DFT results

crystal & symmetry & case & method & result & experimental value \\
\hline
kotulskite (palladium monotelluride) & - & applied [0001]–[1$\bar{1}$00] shear of +3.38% & HSE & near-Fermi-level density of states (DOS, window half-width ≈ 0.2 eV) 0.358 states/eV per atom; Fermi velocity averaged over the Fermi surface 7.178 10⁵ m/s & - \\
tetragonal IrRhSrGe$_{2}$ & No. 119 & +1.5% biaxial strain in (110), no Poisson relaxation & GGA-PBEsol & near-Fermi-level density of states (DOS, window half-width ≈ 0.2 eV) 0.284 states/eV per atom; strain energy E$_{s}$ 5.793 meV/atom; average in-plane stress (σ$_{xx}$ + σ$_{yy}$)/2 (tensile > 0) 3.338 GPa & - \\
orthorhombic Pb$_{2}$Au$_{5}$Ca & No. 71 & - & OFR2 & near-Fermi-level density of states (DOS, window half-width ≈ 0.2 eV) 0.318 states/eV per atom & - \\
cubic LaMg$_{2}$Ba & No. 225 & - & GGA-PBEsol & near-Fermi-level density of states (DOS, window half-width ≈ 0.2 eV) 1.095 states/eV per atom; Fermi velocity averaged over the Fermi surface 3.221 10⁵ m/s & - \\
rhombohedral Al$_{4}$Ni$_{2}$PtHf & No. 160 & - & GGA-PBEsol & near-Fermi-level density of states (DOS, window half-width ≈ 0.2 eV) 0.498 states/eV per atom & - \\
tetragonal ordered Cd$_{0.8}$Hg$_{0.2}$O & No. 87 & - & LDA & near-Fermi-level density of states (DOS, window half-width ≈ 0.2 eV) 0.178 states/eV per atom & - \\
Zr3NbAl2C2 & P3m1 & - & HSE & near-Fermi-level density of states (DOS, window half-width ≈ 0.2 eV) 0.252 states/eV per atom; isotropic shear modulus μ (Hill approximation) 109.2 GPa; E$_{VRH}$ 262.9 GPa; elastic constant C$_{11}$ 299.4 GPa; elastic constant C$_{12}$ 67.89 GPa; elastic constant C$_{13}$ 85.59 GPa & - \\
Cr3Co & Pm-3n & - & GGA-PBEsol & near-Fermi-level density of states (DOS, window half-width ≈ 0.2 eV) 1.433 states/eV per atom; degree of spin polarisation around E$_{F}$ -9.09 %; isotropic shear modulus μ (Hill approximation) 132.2 GPa; E$_{VRH}$ 341.9 GPa; elastic constant C$_{11}$ 509.8 GPa; elastic constant C$_{12}$ 157.3 GPa & - \\
RuZr2N & Immm & on the lattice of TiZr2N & r²SCAN & near-Fermi-level density of states (DOS, window half-width ≈ 0.2 eV) 0.906 states/eV per atom; Fermi velocity averaged over the Fermi surface 2.537 10⁵ m/s & - \\
orthorhombic MnCrAs$_{2}$ & No. 31 & biaxially strained by -0.5% in the (100) plane & r²SCAN & near-Fermi-level density of states (DOS, window half-width ≈ 0.2 eV) 0.539 states/eV per atom; degree of spin polarisation around E$_{F}$ -35.39 %; largest atomic spin magnetic moment 2.517 μ_B & - \\
orthorhombic Ni$_{4}$Co$_{3}$Fe & No. 71 & biaxially strained by +1.6% in the (100) plane & GGA-PBEsol & near-Fermi-level density of states (DOS, window half-width ≈ 0.2 eV) 1.096 states/eV per atom; degree of spin polarisation around E$_{F}$ -68.42 %; largest atomic spin magnetic moment 2.582 μ_B; strain energy E$_{s}$ 4.043 meV/atom; average in-plane stress (σ$_{xx}$ + σ$_{yy}$)/2 (tensile > 0) 3.818 GPa & - \\
tetragonal InAuNi$_{2}$ & No. 123 & +1.5% biaxial strain in (100), no Poisson relaxation & TASK & near-Fermi-level density of states (DOS, window half-width ≈ 0.2 eV) 0.276 states/eV per atom; Fermi velocity averaged over the Fermi surface 4.367 10⁵ m/s & - \\
cubic CrCaF$_{6}$ & No. 225 & - & OFR2 & near-Fermi-level density of states (DOS, window half-width ≈ 0.2 eV) 0.920 states/eV per atom; degree of spin polarisation around E$_{F}$ 100 %; largest atomic spin magnetic moment 1.919 μ_B & - \\
L12 Pt$_{3}$V & - & pressure: 6 GPa & PBEsol+SOC & near-Fermi-level density of states (DOS, window half-width ≈ 0.2 eV) 1.027 states/eV per atom; largest atomic spin magnetic moment 1.353 μ_B; magnitude of the largest atomic orbital magnetic moment 0.030 μ_B & Pt3V (phase not stated) at ambient pressure: ordered moment 1 μB (for V, 1.7 K, atomically ordered) \\
rhombohedral Sc$_{4}$SeO$_{2}$ & No. 166 & - & GGA-PBEsol & near-Fermi-level density of states (DOS, window half-width ≈ 0.2 eV) 0.493 states/eV per atom & - \\
UCuSn & P63/mmc & - & LDA (VWN) & near-Fermi-level density of states (DOS, window half-width ≈ 0.2 eV) 1.445 states/eV per atom; degree of spin polarisation around E$_{F}$ 38.36 %; largest atomic spin magnetic moment 1.933 μ_B & - \\